Calculated properties

According to HSE06, RhBaO6Br (P312, No. 149) (remark: without LO-TO splitting) has a highest-frequency Γ mode without LO–TO splitting of 703 1/cm. At the rev-vdW-DF2 level, Bi2CuAuO2S2 (P-4m2, No. 115) shows an enthalpy of formation of -0.70 eV/atom. According to MACE-MPA-0 (machine-learned potential), Al5PAs4 (Imm2, No. 44) has a θD from the mean sound velocity of 389.4 K. According to SevenNet-0 (machine-learned potential), CaBeAsH (P3m1) (remark: without LO-TO splitting) has a highest-frequency Γ mode without LO–TO splitting of 1249 1/cm. According to r²SCAN, Ga6Sr4O12S (I-43m, No. 217) has a shear modulus (VRH average) of 18.95 GPa, a polycrystalline Young's modulus (Hill) of 52.86 GPa, an elastic tensor component C11 of 103.8 GPa, an elastic tensor component C12 of 73.26 GPa and an elastic tensor component C44 of 21.91 GPa. According to N12, CuBi3SiSe7 (P63, No. 173) has an electron effective mass m* of 0.28 mₑ. According to HSE06, PbPd7 (Fm-3m, No. 225) (8 GPa) has a near-Fermi-level density of states (DOS, window half-width ≈ 0.2 eV) of 0.743 states/eV per atom. In the lab, ZnRb2F4 (I4/mmm) shows a = 4.104, c = 13.28 Å (K2NiF4 type). According to HSE06, K2NiF4-type ZnRb2F4 has a density of 4.309 g/cm^3, a ⟨dNN⟩ of 2.281 Å, a unit-cell edge length a of 4.177 Å, a lattice parameter c of 13.79 Å and a ⟨d⟩ from the Rb site to its 9 NNs of 2.920 Å. According to HSE06, GaAgPdPt (P4mm, No. 99) (remark: without LO-TO splitting) has a highest-frequency Γ mode without LO–TO splitting of 223 1/cm. According to r²SCAN, CrAu7 (P4/mmm) has a near-Fermi-level density of states (DOS, window half-width ≈ 0.2 eV) of 0.274 states/eV per atom, a degree of spin polarisation around EF of -10.59 % and a largest on-site spin moment of 3.950 Bohr magnetons. According to PBEsol, CdZn2HgTe4 (I-4) has an enthalpy of formation of -0.33 eV/atom. According to SCAN+rVV10, Ga2In3PAs4 (Cm, No. 8) has an average volume per atom of 25.2 Å3/atom. At the HSEsol level, Y4CdAuZn2 (Pmm2) shows a calculated band gap of 0.00 eV. According to PET-OMat-S (machine-learned potential), Ti4Ru2NiAl9 (P4mm) (remark: without LO-TO splitting) has a highest-frequency Γ mode without LO–TO splitting of 385 1/cm. At the MACE-MPA-0 (machine-learned potential) level, BaAg2SiS3Se (P1) shows an enthalpy of formation of -0.87 eV/atom. According to HSE06, Na2CsP (R3m, No. 160) (keeping the CsNa2As lattice) has a ⟨dNN⟩ of 3.095 Å and a ⟨d⟩ from the P site to its 6 NNs of 2.984 Å.